Simulation summary

Crystal	Space group	observed	Functional	Result
LaAg5S4 (lanthanum silver sulfide)	No. 12	-	hybrid DFT (HSE06)	ε∞ 7.08; refractive index (RI) 2.66; birefringence δ 0.123; sub-gap reflectivity R 0.206; electronic polarizability volume 35.5 Å³ per formula unit
CaV4O8 (calcium vanadium oxide)	No. 12	-	hybrid DFT (HSE06)	ε∞ 4.54; refractive index (RI) 2.13; birefringence δ 0.714; sub-gap reflectivity R 0.131; electronic polarizability volume 21.3 Å³ per formula unit
CsLiF2 (cesium lithium fluoride)	No. 15	-	DFT (r2SCAN)	ε∞ 2.21; lattice contribution to the static dielectric constant 5.71; refractive index (RI) 1.49; birefringence δ 0.005; sub-gap reflectivity R 0.038; electronic polarizability volume 4.85 Å³ per formula unit
La2Hf2O5S2	I4/mmm	-	DFT (r2SCAN)	ε∞ 4.85; lattice contribution to the static dielectric constant 10.2; refractive index (RI) 2.20; birefringence δ 0.075; sub-gap reflectivity R 0.141; electronic polarizability volume 26.2 Å³ per formula unit
La2BiCuS5	Pnma	-	hybrid DFT (HSE06)	ε∞ 8.51; refractive index (RI) 2.92; birefringence δ 0.119; sub-gap reflectivity R 0.240; electronic polarizability volume 35.1 Å³ per formula unit
aluminum arsenate	No. 82	AlAsO4 (trigonal, P3121): refractive index 1.596 (at 589.6 nm)	hybrid DFT (HSE06)	ε∞ 2.24; refractive index (RI) 1.50; birefringence δ 0.006; sub-gap reflectivity R 0.040; electronic polarizability volume 6.82 Å³ per formula unit
Sr2Sn(OH)8	No. 14	-	hybrid DFT (HSE06)	ε∞ 2.69; refractive index (RI) 1.64; birefringence δ 0.019; sub-gap reflectivity R 0.059; electronic polarizability volume 16.1 Å³ per formula unit
CuMgP2O7	No. 2	-	r2SCAN and HSE06	ε∞ 2.87; lattice contribution to the static dielectric constant 4.52; refractive index (RI) 1.69; birefringence δ 0.084; sub-gap reflectivity R 0.066; electronic polarizability volume 10.8 Å³ per formula unit